Relaxed structures from a DFT study of interstitial Be at the Sb core of the 30° Shockley partial in GaSb (F-43m)

They can include metastable forms and reference structures, such as a clean host or a free molecule. Learned potentials proposed many of the starting structures, and made any amorphous part.

The defect in the dipole's cell (BeGa288Sb288, charge -2), relaxed in r2SCAN:
577
Lattice="23.1983 -21.2788 1.0439 21.9976 21.2788 -0.9209 0 0 17.3492" pbc="T T T"
Sb 13.524 10.173 -0.389
Ga 31.087 11.09 -0.317
Sb 18.606 6.628 -0.199
Sb 26.137 6.625 -0.166
Ga 21.116 7.505 -0.164
Ga 28.631 7.514 -0.224
Sb 21.093 10.162 -0.178
Sb 28.604 10.166 -0.229
Ga 16.048 11.049 -0.25
Ga 23.601 11.046 -0.172
Sb 16.076 13.713 -0.22
Ga 26.112 14.59 -0.17
Ga 18.662 3.97 -0.127
Ga 26.204 3.972 -0.108
Sb 23.608 13.702 -0.135
Ga 18.601 14.59 -0.144
Sb 18.668 17.248 -0.054
Sb 26.153 17.244 -0.09
Ga 16.358 0.431 0.044
Ga 21.194 18.144 -0.023
Sb 13.895 -0.475 0.14
Ga 23.83 0.427 0.051
Ga 14.025 -3.125 0.289
Ga 29.066 -3.101 0.262
Sb 31.697 -7.512 0.433
Sb 34.232 -3.883 0.431
Ga 11.586 -6.699 0.471
Ga 34.215 -6.57 0.534
Sb 11.568 -4.064 0.466
Sb 9.084 -7.556 0.637
Ga 6.657 -3.144 0.764
Ga 36.779 -3.041 0.928
Sb 6.739 -0.469 0.912
Ga 4.289 0.457 0.999
Sb 44.584 -0.467 1.193
Ga 42.115 0.44 1.253
Sb 4.588 3.106 1.302
Sb 36.937 -0.395 1.405
Ga 7.15 3.962 1.38
Sb 7.194 6.63 1.486
Ga 37.322 4.054 1.621
Sb 37.36 6.692 1.657
Ga 9.731 7.482 1.69
Sb 12.341 3.011 1.839
Sb 34.836 3.219 1.823
Ga 32.367 7.577 1.795
Sb 32.346 10.216 1.823
Ga 12.262 11.088 1.753
Sb 10.202 -0.656 1.907
Ga 14.844 3.95 1.948
Sb 14.808 6.617 1.863
Sb 29.893 6.64 1.934
Sb 17.316 10.167 1.933
Ga 29.951 3.984 2.002
Sb 22.377 6.619 2.013
Ga 17.325 7.504 1.954
Ga 24.878 7.503 2.004
Sb 24.85 10.156 1.993
Ga 19.832 11.047 1.989
Ga 27.349 11.043 1.95
Sb 19.852 13.707 2.027
Sb 27.342 13.691 1.985
Ga 22.366 14.594 2.046
Sb 32.522 -0.44 2.127
Sb 19.938 3.083 2.064
Sb 27.467 3.087 2.063
Ga 22.44 3.964 2.075
Sb 22.431 17.251 2.136
Ga 24.95 18.146 2.115
Sb 25.134 -0.459 2.209
Ga 20.069 0.43 2.229
Ga 27.624 0.432 2.166
Sb 17.577 -0.456 2.258
Ga 12.601 0.378 2.298
Sb 20.269 -18.173 2.382
Ga 22.776 -17.275 2.351
Sb 22.842 -14.619 2.431
Ga 25.355 -13.734 2.445
Ga 22.833 -6.647 2.439
Sb 22.771 -3.993 2.368
Ga 17.724 -3.109 2.393
Ga 25.273 -3.113 2.373
Ga 17.855 -13.709 2.492
Sb 17.858 -11.06 2.517
Sb 25.376 -11.075 2.474
Ga 20.357 -10.181 2.471
Ga 27.894 -10.2 2.524
Sb 20.332 -7.528 2.453
Sb 27.884 -7.538 2.494
Ga 15.305 -6.646 2.526
Sb 15.238 -3.997 2.481
Sb 30.356 -3.986 2.475
Ga 32.865 -3.058 2.527
Ga 12.842 -10.168 2.645
Ga 30.398 -6.647 2.575
Sb 32.949 -11.112 2.686
Sb 12.809 -7.518 2.661
Sb 35.482 -7.508 2.739
Ga 10.35 -3.228 2.687
Ga 34.811 0.705 2.656
Ga 7.838 -6.705 2.837
Sb 7.849 -4.067 2.909
Ga 38.015 -6.66 2.982
Sb 38.07 -3.997 3.07
Ga 8.053 0.449 3.079
Ga 40.621 -3.134 3.168
Sb 3.099 -0.461 3.188
Ga 0.615 0.441 3.274
Sb 40.885 -0.479 3.404
Ga 38.422 0.388 3.505
Sb 8.421 3.066 3.568
Sb 38.545 3.079 3.73
Ga 36.112 7.579 3.835
Ga 10.998 3.864 3.935
Sb 10.997 6.559 3.9
Ga 33.63 4.176 3.982
Sb 33.594 6.783 3.976
Ga 13.516 7.487 4.006
Sb 13.521 10.17 3.951
Ga 31.1 11.068 4.022
Sb 18.6 6.621 4.139
Ga 28.639 7.522 4.11
Sb 28.606 10.171 4.109
Ga 16.043 11.053 4.09
Sb 16.067 13.721 4.122
Sb 16.144 3.078 4.159
Sb 31.213 3.092 4.154
Ga 18.658 3.963 4.213
Ga 26.205 3.968 4.227
Sb 26.146 6.623 4.169
Ga 21.111 7.503 4.174
Sb 21.094 10.16 4.159
Ga 23.602 11.048 4.167
Sb 23.616 13.705 4.204
Ga 18.593 14.591 4.2
Ga 26.123 14.594 4.178
Ga 31.28 0.41 4.306
Sb 23.714 3.082 4.253
Sb 18.652 17.25 4.295
Sb 26.187 17.251 4.262
Ga 21.178 18.145 4.317
Sb 21.38 -0.456 4.385
Sb 28.812 -0.459 4.387
Ga 16.287 0.431 4.416
Ga 23.869 0.429 4.366
Sb 24.015 -18.172 4.511
Ga 26.543 -17.278 4.526
Ga 21.501 -3.109 4.523
Sb 13.79 -0.489 4.548
Ga 19.029 -17.277 4.569
Sb 19.091 -14.62 4.641
Sb 26.608 -14.618 4.616
Ga 21.593 -13.732 4.607
Sb 21.607 -11.075 4.636
Ga 24.114 -10.192 4.638
Sb 24.095 -7.536 4.616
Ga 26.605 -6.66 4.646
Ga 19.07 -6.646 4.619
Sb 19.01 -3.994 4.553
Sb 26.548 -4.003 4.564
Ga 29.053 -3.105 4.606
Ga 29.136 -13.744 4.689
Sb 29.165 -11.076 4.708
Ga 16.606 -10.175 4.693
Sb 16.576 -7.529 4.68
Ga 13.946 -3.149 4.656
Ga 10.196 -0.954 4.734
Sb 14.113 -11.064 4.777
Ga 31.69 -10.191 4.827
Sb 31.702 -7.511 4.77
Ga 11.541 -6.616 4.843
Sb 34.249 -3.886 4.766
Ga 34.222 -6.572 4.868
Sb 9.075 -7.569 4.992
Sb 11.453 -3.947 5.021
Ga 6.716 -3.176 5.168
Ga 36.819 -3.085 5.243
Ga 34.896 0.701 5.169
Sb 6.901 -0.493 5.303
Ga 4.405 0.447 5.347
Sb 44.531 -0.464 5.544
Ga 42.05 0.441 5.628
Sb 4.605 3.104 5.645
Sb 37.176 -0.466 5.688
Ga 7.152 3.969 5.737
Sb 7.198 6.634 5.825
Ga 37.348 4.061 5.909
Sb 37.368 6.697 5.976
Ga 9.732 7.486 6.032
Sb 34.877 3.198 6.07
Ga 12.26 11.09 6.091
Sb 12.312 2.986 6.196
Sb 14.797 6.599 6.206
Ga 32.359 7.582 6.18
Sb 32.345 10.215 6.185
Ga 14.833 3.925 6.296
Ga 29.941 3.985 6.3
Sb 22.383 6.622 6.348
Sb 29.886 6.64 6.273
Ga 17.317 7.493 6.292
Ga 24.884 7.507 6.336
Sb 17.311 10.157 6.267
Sb 24.856 10.161 6.33
Ga 19.829 11.039 6.324
Ga 27.356 11.051 6.291
Sb 27.357 13.701 6.332
Sb 32.747 -0.381 6.409
Sb 19.948 3.084 6.398
Sb 27.46 3.085 6.402
Ga 22.447 3.967 6.411
Sb 19.852 13.698 6.36
Ga 22.364 14.589 6.381
Ga 24.938 18.144 6.445
Ga 20.114 0.432 6.533
Ga 27.577 0.431 6.543
Sb 22.424 17.246 6.464
Sb 17.635 -0.464 6.553
Sb 25.102 -0.464 6.565
Sb 20.257 -18.171 6.724
Ga 22.77 -17.276 6.692
Sb 22.768 -3.996 6.705
Ga 17.742 -3.119 6.712
Ga 25.269 -3.116 6.711
Sb 22.838 -14.618 6.77
Ga 17.862 -13.707 6.821
Ga 25.352 -13.73 6.784
Sb 25.377 -11.07 6.812
Ga 20.358 -10.181 6.807
Sb 20.331 -7.529 6.789
Sb 27.893 -7.528 6.831
Ga 22.831 -6.649 6.776
Sb 15.262 -4.013 6.798
Sb 30.379 -3.963 6.807
Ga 32.893 -3.018 6.849
Ga 12.531 0.366 6.779
Sb 17.859 -11.06 6.85
Ga 27.896 -10.192 6.865
Ga 15.314 -6.661 6.854
Ga 30.411 -6.631 6.909
Sb 32.949 -11.109 7.025
Ga 12.853 -10.209 6.954
Sb 12.831 -7.573 6.953
Sb 35.476 -7.507 7.081
Ga 7.843 -6.658 7.185
Be 10.326 -3.267 7.177
Ga 38.006 -6.655 7.331
Sb 8.005 -4.032 7.273
Sb 38.05 -3.99 7.436
Ga 40.595 -3.12 7.515
Sb 3.105 -0.462 7.489
Ga 0.634 0.446 7.568
Ga 8.006 0.431 7.575
Sb 10.307 -0.838 7.763
Sb 40.765 -0.454 7.785
Ga 38.28 0.484 7.934
Sb 8.415 3.059 7.92
Sb 38.513 3.144 8.08
Sb 10.994 6.564 8.241
Ga 36.118 7.555 8.169
Ga 10.991 3.873 8.289
Ga 33.643 4.008 8.294
Sb 33.63 6.663 8.3
Ga 13.514 7.489 8.345
Sb 13.521 10.17 8.287
Ga 28.63 7.508 8.45
Sb 28.602 10.158 8.447
Ga 16.046 11.046 8.425
Ga 31.084 11.081 8.362
Sb 16.168 3.071 8.496
Sb 31.177 3.117 8.48
Ga 18.669 3.971 8.546
Sb 18.608 6.627 8.476
Sb 26.136 6.622 8.508
Ga 21.118 7.506 8.51
Sb 21.094 10.162 8.497
Ga 23.601 11.046 8.503
Sb 16.074 13.711 8.454
Sb 23.607 13.701 8.542
Ga 18.597 14.589 8.529
Ga 26.109 14.593 8.511
Ga 31.403 0.474 8.552
Sb 23.714 3.079 8.592
Ga 26.205 3.97 8.565
Sb 18.661 17.247 8.617
Sb 26.165 17.245 8.589
Ga 21.184 18.145 8.646
Sb 21.361 -0.459 8.729
Sb 28.911 -0.451 8.686
Ga 16.441 0.429 8.73
Ga 23.842 0.426 8.715
Sb 24.019 -18.17 8.845
Sb 14.004 -0.505 8.835
Ga 19.024 -17.271 8.913
Ga 26.545 -17.278 8.867
Sb 26.609 -14.618 8.95
Ga 21.588 -13.729 8.946
Sb 19.009 -3.999 8.888
Sb 26.556 -3.993 8.9
Ga 21.499 -3.112 8.86
Ga 29.066 -3.102 8.937
Sb 19.084 -14.613 8.98
Ga 29.139 -13.751 9.033
Sb 21.607 -11.071 8.974
Sb 29.165 -11.08 9.048
Ga 16.601 -10.19 9.03
Ga 24.114 -10.188 8.976
Sb 16.574 -7.542 9.015
Sb 24.099 -7.53 8.953
Ga 19.066 -6.651 8.955
Ga 26.611 -6.652 8.983
Ga 13.976 -3.176 8.971
Sb 14.107 -11.082 9.111
Sb 31.696 -7.51 9.109
Sb 11.533 -4.163 9.071
Sb 34.231 -3.881 9.106
Ga 31.688 -10.191 9.166
Ga 11.615 -6.761 9.167
Ga 34.214 -6.569 9.209
Sb 9.093 -7.573 9.315
Ga 6.674 -3.15 9.415
Ga 36.778 -3.039 9.601
Sb 6.683 -0.475 9.667
Ga 4.248 0.456 9.721
Sb 44.573 -0.465 9.846
Ga 42.107 0.443 9.913
Sb 4.585 3.102 9.991
Sb 36.937 -0.392 10.076
Ga 7.152 3.948 10.092
Sb 7.193 6.62 10.171
Ga 37.321 4.057 10.295
Sb 37.357 6.695 10.33
Ga 9.727 7.483 10.374
Ga 12.26 11.089 10.427
Sb 12.363 3.013 10.518
Sb 34.835 3.219 10.497
Sb 14.815 6.619 10.538
Ga 32.366 7.566 10.47
Sb 32.35 10.201 10.496
Ga 14.864 3.954 10.627
Sb 29.892 6.633 10.609
Ga 17.33 7.507 10.629
Sb 17.316 10.168 10.607
Ga 27.35 11.043 10.624
Sb 19.95 3.084 10.736
Sb 27.465 3.084 10.738
Ga 22.447 3.967 10.747
Ga 29.949 3.978 10.677
Sb 22.381 6.621 10.687
Ga 24.882 7.504 10.678
Sb 24.852 10.157 10.667
Ga 19.832 11.047 10.662
Sb 19.846 13.706 10.701
Sb 27.349 13.69 10.66
Ga 22.358 14.591 10.719
Sb 10.343 -0.713 10.761
Sb 32.521 -0.439 10.804
Ga 27.621 0.43 10.841
Sb 22.413 17.247 10.804
Ga 24.925 18.144 10.776
Sb 17.661 -0.464 10.924
Sb 25.131 -0.46 10.884
Ga 20.128 0.434 10.896
Ga 22.772 -17.273 11.026
Sb 22.771 -3.993 11.042
Ga 25.272 -3.112 11.047
Ga 12.717 0.392 10.959
Sb 20.265 -18.171 11.055
Sb 22.838 -14.617 11.105
Ga 25.352 -13.733 11.12
Sb 25.374 -11.074 11.149
Ga 20.355 -10.18 11.145
Sb 20.331 -7.528 11.127
Ga 22.831 -6.647 11.113
Sb 15.27 -4.02 11.127
Ga 17.748 -3.119 11.051
Ga 17.854 -13.71 11.166
Sb 17.856 -11.062 11.191
Ga 27.892 -10.199 11.203
Sb 27.881 -7.537 11.171
Ga 15.326 -6.668 11.196
Sb 30.355 -3.985 11.151
Ga 32.865 -3.057 11.202
Ga 12.864 -10.238 11.308
Sb 12.858 -7.611 11.315
Ga 30.396 -6.646 11.251
Ga 10.388 -3.308 11.297
Ga 34.812 0.706 11.331
Sb 32.947 -11.111 11.363
Sb 35.48 -7.508 11.413
Ga 7.845 -6.695 11.503
Sb 7.863 -4.059 11.574
Ga 38.013 -6.659 11.655
Sb 38.068 -3.997 11.744
Ga 40.618 -3.132 11.841
Ga 8.104 0.375 11.799
Sb 3.014 -0.465 11.866
Ga 0.555 0.448 11.943
Sb 40.886 -0.476 12.073
Ga 38.422 0.391 12.177
Sb 8.452 3.017 12.249
Sb 38.541 3.083 12.406
Ga 36.116 7.57 12.521
Ga 11.016 3.857 12.62
Sb 11.003 6.554 12.572
Sb 13.522 10.172 12.624
Ga 33.63 4.173 12.659
Sb 33.595 6.78 12.652
Ga 13.517 7.491 12.679
Ga 31.1 11.06 12.691
Sb 16.167 3.077 12.833
Sb 31.212 3.091 12.83
Sb 18.608 6.627 12.813
Sb 26.145 6.621 12.844
Ga 21.116 7.506 12.847
Ga 28.639 7.517 12.784
Sb 21.094 10.162 12.833
Sb 28.606 10.165 12.781
Ga 23.601 11.047 12.839
Ga 16.044 11.055 12.764
Sb 16.065 13.723 12.796
Ga 26.114 14.593 12.841
Sb 23.714 3.081 12.929
Ga 18.669 3.97 12.884
Ga 26.204 3.966 12.902
Sb 23.61 13.702 12.875
Ga 18.59 14.592 12.874
Sb 26.161 17.247 12.919
Ga 23.874 0.429 13.048
Ga 31.278 0.409 12.983
Sb 18.648 17.25 12.969
Ga 21.171 18.146 12.99
Sb 21.389 -0.455 13.075
Sb 28.809 -0.459 13.064
Ga 16.376 0.427 13.057
Sb 24.005 -18.17 13.186
Ga 19.025 -17.276 13.245
Ga 26.535 -17.274 13.207
Sb 19.013 -3.994 13.229
Sb 26.544 -4.001 13.241
Ga 21.504 -3.108 13.199
Sb 13.917 -0.475 13.173
Sb 19.088 -14.618 13.317
Sb 26.604 -14.616 13.291
Ga 21.589 -13.73 13.283
Sb 21.603 -11.072 13.312
Ga 24.11 -10.19 13.314
Sb 24.092 -7.533 13.293
Ga 26.602 -6.657 13.322
Ga 19.075 -6.646 13.298
Ga 14.013 -3.135 13.29
Ga 29.051 -3.105 13.282
Ga 29.136 -13.753 13.373
Sb 29.165 -11.081 13.385
Ga 16.607 -10.18 13.372
Sb 16.584 -7.534 13.361
Sb 31.702 -7.511 13.444
Sb 34.25 -3.885 13.441
Sb 14.118 -11.076 13.468
Ga 31.689 -10.191 13.504
Ga 11.601 -6.727 13.481
Ga 34.222 -6.572 13.543
Sb 11.572 -4.102 13.504
Sb 9.095 -7.579 13.646
Ga 6.661 -3.119 13.774
Ga 34.9 0.699 13.845
Ga 36.821 -3.085 13.919
Sb 6.78 -0.459 13.961
Ga 4.321 0.443 14.006
Sb 44.509 -0.463 14.227
Ga 42.034 0.441 14.307
Sb 4.594 3.095 14.316
Sb 37.182 -0.465 14.363
Ga 7.165 3.924 14.411
Sb 7.202 6.604 14.498
Ga 37.348 4.062 14.591
Sb 34.878 3.197 14.747
Sb 37.367 6.699 14.665
Ga 9.731 7.478 14.702
Ga 12.259 11.089 14.765
Sb 10.216 -0.639 14.851
Sb 12.357 2.999 14.859
Sb 14.812 6.618 14.875
Sb 29.886 6.64 14.949
Ga 32.359 7.582 14.856
Sb 17.316 10.167 14.941
Sb 32.346 10.216 14.859
Ga 14.85 3.951 14.961
Ga 29.941 3.985 14.977
Sb 22.382 6.622 15.023
Ga 17.327 7.506 14.964
Ga 24.883 7.504 15.011
Sb 24.852 10.157 15.003
Ga 19.833 11.044 14.999
Ga 27.352 11.043 14.961
Sb 19.852 13.701 15.035
Sb 27.348 13.692 14.995
Sb 32.749 -0.381 15.084
Sb 19.948 3.086 15.075
Sb 27.459 3.086 15.079
Ga 22.446 3.967 15.087
Ga 22.363 14.59 15.053
Sb 22.42 17.246 15.137
Ga 24.93 18.147 15.109
Sb 17.634 -0.457 15.246
Ga 20.112 0.434 15.224
Ga 27.575 0.431 15.223
Sb 25.098 -0.463 15.251
Ga 12.573 0.355 15.313
Sb 20.252 -18.172 15.399
Ga 22.763 -17.273 15.367
Sb 22.835 -14.616 15.444
Sb 22.763 -3.994 15.386
Ga 17.751 -3.111 15.391
Ga 25.264 -3.115 15.389
Ga 17.861 -13.706 15.501
Ga 25.348 -13.728 15.459
Sb 17.857 -11.058 15.533
Sb 25.376 -11.069 15.486
Ga 20.356 -10.178 15.487
Ga 27.895 -10.19 15.538
Sb 20.328 -7.526 15.472
Sb 27.892 -7.527 15.505
Ga 15.32 -6.655 15.532
Ga 22.829 -6.648 15.456
Sb 15.271 -4.005 15.465
Sb 30.379 -3.963 15.481
Ga 32.893 -3.018 15.524
Ga 12.857 -10.212 15.65
Sb 12.841 -7.577 15.646
Ga 30.411 -6.631 15.583
Sb 32.948 -11.115 15.697
Ga 10.33 -3.12 15.67
Sb 35.476 -7.508 15.755
Ga 7.843 -6.694 15.834
Sb 7.864 -4.058 15.908
Ga 38.007 -6.655 16.007
Sb 38.052 -3.991 16.112
Ga 40.598 -3.121 16.193
Sb 3.068 -0.461 16.164
Ga 8.185 0.366 16.178
Ga 0.609 0.447 16.254
Sb 40.768 -0.456 16.471
Ga 38.283 0.48 16.616
Sb 8.438 3.025 16.596
Sb 38.515 3.14 16.757
Ga 10.996 3.868 16.939
Sb 11.001 6.561 16.908
Ga 36.115 7.568 16.858
Ga 33.644 4.011 16.969
Sb 33.63 6.667 16.977
Ga 13.517 7.493 17.014
Ga 31.405 0.476 17.226
Sb 16.159 3.08 17.167
Sb 31.179 3.119 17.156
Sb 23.711 3.081 17.269
Sb 21.343 -0.456 17.423
Sb 28.914 -0.45 17.361
Sb 24.015 -18.169 17.516
Ga 26.542 -17.274 17.53
Ga 21.489 -3.109 17.543
Ga 19.025 -17.272 17.59
Sb 26.609 -14.616 17.622
Ga 21.589 -13.73 17.623
Sb 21.608 -11.072 17.65
Sb 24.101 -7.531 17.629
Ga 19.062 -6.644 17.638
Sb 18.995 -3.991 17.577
Sb 26.556 -3.993 17.575
Sb 19.085 -14.615 17.657
Ga 29.14 -13.753 17.694
Sb 29.166 -11.082 17.716
Ga 16.597 -10.18 17.711
Ga 24.115 -10.188 17.652
Sb 16.567 -7.53 17.702
Ga 26.612 -6.652 17.657
Sb 14.1 -11.063 17.813
Ga 31.689 -10.193 17.837
